Calculated properties

Calculations on tetragonal InRbF2Cl2 [P4/mmm] with PBEsol+D3(BJ) yield a photon energy at which the absorption coefficient reaches 10 μm⁻¹ of 4.818 eV, a reflectance at 589 nm of 7.128 %, a n(589 nm) of 1.728, an Im(ñ) at 589 nm of 0.000, a n(193 nm) of 1.725 and an Im(ñ) at 193 nm of 0.358.
With PET-MAD-S 1.6+D3(BJ) (machine-learned potential), we obtain for monoclinic Cd3ZnS2Te2 [Cm] a mean atomic volume of 27.7 Å³/atom.